DFT results

1. Al7BN8 (space group Cm), vanadium (V, which isn't a vacancy) on Al's site, an ordered alloy, on the 4b site with 4 N neighbours at a mean 1.90 Å: HSE distance from the V atom to its nearest neighbour, N (charge -1) 2.02 Å, displacement of the V atom from the lattice site (charge -1) 0.21 Å, distance from the V atom to its nearest neighbour, N (charge -2) 2.02 Å, displacement of the V atom from the lattice site (charge -2) 0.30 Å
2. wurtzite aluminum nitride, vanadium substituting for Al: DD-RSH-CAM distance from the V atom to its nearest neighbour, N (charge +2) 1.80 Å, displacement of the V atom from the lattice site (charge +2) 0.01 Å, distance from the V atom to its nearest neighbour, N (charge +1) 1.86 Å, displacement of the V atom from the lattice site (charge +1) 0.05 Å, distance from the V atom to its nearest neighbour, N (charge 0) 1.96 Å, displacement of the V atom from the lattice site (charge 0) 0.05 Å